Calculated properties

Calculations on pyr-iron trifluoride with r²SCAN+U yield a magnetic moment of 0.0 Bohr magnetons per atom. With r²SCAN, we obtain for Gd3Au4Ge4 in Immm a magnetic moment of 0.7 Bohr magnetons per atom. With HSE, we obtain for NiMnS2 in R-3m a largest atom-resolved magnetic moment of 4.36 Bohr magnetons, a magnetization of 0.00 T and an energy of the lowest non-ferromagnetic order relative to the ferromagnetic state of 0.0 meV per magnetic atom. Calculations on K2CuF4 in Cmce with GGA-PBE yield a largest atom-resolved magnetic moment of 0.71 Bohr magnetons, a magnetization of 0.10 T and an energy of the lowest non-ferromagnetic order relative to the ferromagnetic state of 0.0 meV per magnetic atom. Calculations on Rb2PdS6 in P42/m with r²SCAN+rVV10 yield a magnetic moment of 0.0 Bohr magnetons per atom. With HSE, we obtain for Na₂CdO₂ in C2/c a computed lowest direct bandgap of 2.35 eV, a crystal density of 4.20 g/cm3 and an energy relative to competing phases of 0 meV/atom. Calculations on CaMgTe₂ in P3m1 with HSE yield a computed electronic band gap of 2.5 eV. Calculations on Ta₃Ni₃B₂P in P6̄2m with GGA-PBE yield a crystal density of 12.08 g/cm3, an energy relative to competing phases of 48 meV/atom, an atomisation energy per atom of 6.70 eV/atom and a density of states at the Fermi level of 0.51 per eV per atom. With r²SCAN, we obtain for LaCu₂ in P6/mmm an incompressibility of 72 GPa. Calculations on NpPt₂GeSi in P4/nmm with r²SCAN yield a largest atom-resolved magnetic moment of 3.75 Bohr magnetons, a magnetization of 0.00 T, a magnitude of the spin polarization at the Fermi level of 0.0 % and an energy of the lowest non-ferromagnetic order relative to the ferromagnetic state of -9 meV per magnetic atom. Calculations on BaSrV₂O₆ in P4/mmm with r²SCAN yield a modulus of rigidity of 108 GPa and an E-modulus of 273 GPa. Calculations on HgV₂I₄ in Fd3̄m with r²SCAN+U+rVV10 yield a computed lowest direct bandgap of 1.12 eV.